Task: estimate the WC result for a neutral Te vacancy (site 1 of 7) in Be2Hg5Te7 (Cm) (42-atom cell, from the pure elements) (remark: doubtful: it includes the strain energy of another functional's geometry).
Answer: ΔE_f 1.5 eV

Task: estimate the DFT (PBEsol) result for the neutral V_F defect (4-fold site) in Rb2NaNbOF5 (I4mm) (vs. pure elements, 30 atoms/cell).
Answer: ΔE_f 5.9 eV

Q: What does MS0 give for a neutral B interstitial in TaTi2C2Si (P-3m1) (48-atom cell, from the pure elements) (remark: doubtful: it includes the strain energy of another functional's geometry)?
A: The ΔE_f is 1.1 eV.

Task: estimate the r2SCAN+D3(BJ)+SOC result for the neutral V_S defect (site 6 of 10) in NbW4S10 (Cm) (vs. pure elements, 30 atoms/cell) (remark: doubtful: it includes the strain energy of another functional's geometry).
Answer: ΔE_f 3.4 eV

Q: What does DFT (PBEsol) give for a neutral Ni vacancy (next to 8 Mg and 6 Ni) in Mg3ScNi4 (P4/mmm) (32-atom cell, from the pure elements)?
A: The ΔE_f is 0.4 eV.

Task: estimate the DFT (r2SCAN) result for the neutral V_Ga defect in BaGa2O4 (barium gallate) (Ama2) (vs. pure elements, 42 atoms/cell).
Answer: ΔE_f 8.6 eV

Task: estimate the DFT (PBEsol) result for a neutral W-on-Mo antisite (site 3 of 3) in W7Mo5 (Cmmm) (24-atom cell, W-rich).
Answer: ΔE_f 0.0 eV

Q: What does MS0 give for the neutral V_Ti defect (site 2 of 2) in Ti4BiN2S (P-6m2) (vs. pure elements, 32 atoms/cell) (remark: doubtful: it includes the strain energy of another functional's geometry)?
A: The ΔE_f is 1.7 eV.

Q: What does DFT (PBEsol) give for a neutral Ir vacancy in CaNb2Ir2 (I4/mmm) (25-atom cell, from the pure elements)?
A: The ΔE_f is 4.2 eV.

Task: estimate the HSE06+D3(BJ) result for a neutral Sb interstitial in Bi4Sb2SeTe8 (P3m1) (45-atom cell, from the pure elements) (remark: doubtful: it includes the strain energy of another functional's geometry).
Answer: ΔE_f 2.0 eV

Task: estimate the MACE-MPA-0 (machine-learned potential) result for the neutral V_Mo defect in MoNi6Al (P4/mmm) (vs. pure elements, 32 atoms/cell).
Answer: ΔE_f 1.4 eV

Q: What does hybrid DFT (HSE06) give for the neutral Si_i defect in SnSi4 (Cm) (30-atom host supercell, Sn-rich regime) (remark: doubtful: it includes the strain energy of another functional's geometry)?
A: The ΔE_f is 3.3 eV.

Task: estimate the MACE-MPA-0 (machine-learned potential) result for the neutral Li_i defect in Ba2SnTe3 (P-3m1) (vs. pure elements, 24 atoms/cell).
Answer: ΔE_f -0.8 eV

Task: estimate the MACE-MPA-0 (machine-learned potential) result for the neutral V_Co defect in CoCrP2 (Pmc21) (vs. pure elements, 32 atoms/cell).
Answer: ΔE_f 1.6 eV

Q: What does r2SCAN+SOC give for a neutral Au-on-Sr antisite in SrAuF4 (I4/mcm) (24-atom cell, from the pure elements) (remark: doubtful: it includes the strain energy of another functional's geometry)?
A: The ΔE_f is 10.0 eV.

Task: estimate the PBEsol+D3(BJ) result for the neutral F_i defect in K2Li3Br5 (C2/m) (vs. pure elements, 30 atoms/cell) (remark: doubtful: it includes the strain energy of another functional's geometry).
Answer: ΔE_f -1.5 eV

Task: estimate the SevenNet-0 (machine-learned potential) result for a neutral Co-on-Al antisite (next to 6 Al and 4 Co) in ScCo4Al8 (I4/mmm) (26-atom cell, from the pure elements).
Answer: ΔE_f 0.4 eV

Task: estimate the PET-OMAD-S (machine-learned potential) result for the neutral V_Au defect (site 1 of 4) in Pd2Au8Al (P-1) (vs. pure elements, 33 atoms/cell).
Answer: ΔE_f 0.9 eV

Q: What does DFT (r2SCAN) give for the neutral Rh_Hf defect in Hf3Rh3Ni2B (P-62m) (vs. pure elements, 27 atoms/cell)?
A: The ΔE_f is 1.7 eV.

Task: estimate the DFT (r2SCAN) result for the neutral V_N defect (site 4 of 4) in YSc4GaN6 (P2/m) (vs. pure elements, 24 atoms/cell).
Answer: ΔE_f 4.4 eV

Q: What does SOGGA11 give for the neutral In_Zn defect in SrRhZnIn (R3m) (vs. pure elements, 32 atoms/cell) (remark: doubtful: it includes the strain energy of another functional's geometry)?
A: The ΔE_f is 0.2 eV.

Task: estimate the DFT (r2SCAN) result for a neutral Se-on-S antisite in Zn4SSe3 (I-42m) (32-atom cell, from the pure elements).
Answer: ΔE_f 0.3 eV

Task: estimate the DFT (PBEsol) result for a neutral Zn-on-Mg antisite in MgCd2ZnS4 (I-4) (32-atom cell, from the pure elements).
Answer: ΔE_f 1.2 eV

Task: estimate the PET-MAD-S 1.6 (machine-learned potential) result for the neutral Sc_i defect in MgSc14Hf (P4/mmm) (vs. pure elements, 32 atoms/cell) (remark: doubtful).
Answer: ΔE_f 2.4 eV

Q: What does r2SCAN+D3(BJ)-ATM give for the neutral V_Ti defect (site 2 of 4) in Ti4Nb3 (P21/m) (28-atom host supercell, Nb-rich regime)?
A: The ΔE_f is 1.8 eV.

Q: What does AM05 give for the neutral V_P defect (site 4 of 4) in In6AlP7 (Cm) (vs. pure elements, 28 atoms/cell) (remark: doubtful: it includes the strain energy of another functional's geometry)?
A: The ΔE_f is 3.1 eV.

Q: What does hybrid DFT (HSE06) give for the neutral O_i defect in Hf6GaBi2 (P-62m) (vs. pure elements, 27 atoms/cell) (remark: doubtful: it includes the strain energy of another functional's geometry)?
A: The ΔE_f is -3.8 eV.

Task: estimate the DFT (r2SCAN) result for a neutral Cs vacancy in Cs2TaBr6 (Fm-3m) (36-atom cell, from the pure elements).
Answer: ΔE_f 2.7 eV

Q: What does hybrid DFT (HSE06) give for the neutral Vac_Ti defect in Ti2V2W3 (R-3m) (vs. pure elements, 28 atoms/cell) (remark: doubtful: it includes the strain energy of another functional's geometry)?
A: The ΔE_f is 3.0 eV.

Q: What does DFT (r2SCAN) give for the neutral V_Ga defect (site 2 of 3) in InGa5P6 (Pmm2) (vs. pure elements, 24 atoms/cell) (remark: doubtful: it includes the strain energy of another functional's geometry)?
A: The ΔE_f is 4.7 eV.

Q: What does DFT (PBEsol) give for the neutral Ga_Au defect in Ca3Au2Ga7 (C2/m) (vs. pure elements, 36 atoms/cell)?
A: The ΔE_f is 0.6 eV.

Q: What does hybrid DFT (HSE06) give for the neutral V_N defect (site 1 of 2) in Ga4N3P (I-42m) (vs. pure elements, 32 atoms/cell) (remark: doubtful: it includes the strain energy of another functional's geometry)?
A: The ΔE_f is 3.1 eV.